{"compound": "BeHI", "space_group": "Cmc21", "method": "r2SCAN+rVV10", "energy above the hull (EAH) [meV per atom]": 0.0, "E_coh per atom [eV per atom]": 2.94, "mass density [g/cm3]": 3.80, "ΔEf with SOC [eV per atom]": -0.375}